DFT results

[PBEsol] KCNSe(010) slab (Pbcm), d_slab = 6.7 Å: γ_surf = 0.2 J m⁻²
[LDA] CaPdO3 (P6322): mean atomic volume = 13 Å³/atom
[r2SCAN] Mg2Zn2Se3Te(010) slab (Cm), d_slab = 10.4 Å: E_vac − E_VBM = 6.0 eV
[SG4] Ti9NbZn2 (P4/mmm), Mg_Ti (site 2 of 4), 1 of 18 replaced: average DOS within approximately ±0.4 eV of the Fermi level = 1.319 states/eV per atom